A Zn atom (neighbours O at 1.91, 1.99 and 2.03 Å; H at 1.70 Å; nearest metal Zn at 2.87 Å; 1.7 Å from the defect) at an O vacancy holding one H (charge -1; as H on metal; the missing O was bonded to 1 In, 1 Ga and 2 Zn; nearest metals Ga at 1.7 Å, Zn at 1.9 Å, In at 2.1 Å, Zn at 2.2 Å and Zn at 3.4 Å) in amorphous InGaZnO4 (cooled at 270 K/ps) was studied in LAK on r2SCAN geometries (remark: such values missed their lab check; a learned potential made the glass; metals trap two of the electrons, and in HSE06 such forms are almost never as stable as charge +1), where its quadrupole coupling C_Q of ⁶⁷Zn equals 20.9 MHz and its field-gradient asymmetry η equals 0.51.